Simulation summary

* (110)-oriented AlSb surface, 8.8 Å slab: r2SCAN meta-GGA electron affinity 4.08 eV [lab value: electron affinity 3.6 eV (single crystal, (110) face, 300 K)]
* Hg2ZnTe3 in C2, neutral Li interstitial, 24-atom cell, from the pure elements: PET-OMAD-S (machine-learned potential) formation energy E_f -1.03 eV
* low cristobalite (SiO2), neutral interstitial hydrogen atom, 24 atoms per supercell: DFT (PBE) maximum displacement of a host atom from its unrelaxed position 0.034 angstrom
* SnZn2GeO6 in R3: r2SCAN meta-GGA (remark: doubtful: it includes the strain energy of another functional's geometry) enthalpy of formation -1.72 eV/atom
* NaI in Fm-3m, (110) surface, 4.5 Å film: DFT (PBE) electron affinity 2.30 eV [lab value: NaI (Fm-3m): electron affinity 1.5 eV]
* (11-20)-oriented Al2CO surface in P-6m2, 5.2 Å slab: DFT (PBE) average nearest-neighbor distance 1.943 angstrom, slab thickness between the outermost nuclei 3.686 angstrom, minimum nearest-neighbour distance 1.924 angstrom
* BeBr2 in Ibam, neutral native beryllium interstitial, in the beryllium-rich limit, using a cell of 30 atoms: r2SCAN meta-GGA (remark: doubtful: it includes the strain energy of another functional's geometry) formation energy E_f 2.61 eV
* ferroelectric TaLiO3 in R3c: DFT (PBE) mass per unit volume 7.276 g/cc, average nearest-neighbor distance 1.947 angstrom, a 5.181 angstrom, unit cell dimension c 13.89 angstrom, average distance from Ta to its 3 nearest neighbors 1.919 angstrom [lab value: density 7.45 g/cm³ (3m, single crystal), a = 5.154, c = 13.783 Å (single crystal)]
* ReCrO4 in P-43m: DFT (PBEsol) G_Hill 15.92 GPa, Young's modulus (Voigt–Reuss–Hill average) 45.25 GPa, second-order elastic constant C11 110.5 GPa, second-order elastic constant C12 89.13 GPa, second-order elastic constant C44 20.80 GPa, isotropic Poisson ratio (VRH) 0.422
* SnAl7Se6S2 in P3m1, closely spaced dopants: rVV10 (remark: doubtful: the reference from which the result counts may be unsound) energy change ΔE on forming the pair from isolated defects -0.293 eV
* SiSn in P1, boron-on-silicon substitution (site 4 of 4), 1 in every 16 substituted: r2SCAN meta-GGA electronic DOS in a window of about ±0.4 eV centered on the Fermi energy 0.108 states/eV per atom
* InAlP2 in P3m1, (11-20) surface, 18.0 Å film: PET-OMat-S (machine-learned potential) surface energy 0.59 J m⁻²
* VMnB2 in Amm2: DFT (PBEsol) (remark: without LO-TO splitting) highest optical phonon frequency at Γ 814 cm^-1
* 2H-MoTe2 in P6_3/mmc, two-dimensional structure, thickness 1 layer: rev-vdW-DF2 ionization potential (IP) 5.06 eV [lab value: MoTe2 (P63/mmc): ionisation energy 4.9 eV ((0001) face, photoemission)]
* CoMn in Pm-3m, (110) surface, 4.0 Å film: DFT (PBEsol) magnetic moment per atom 1.88 Bohr magnetons per atom
* (110)-oriented NaKSe surface in F-43m, 5.2 Å slab: DFT (PBEsol) ionization potential (IP) 3.70 eV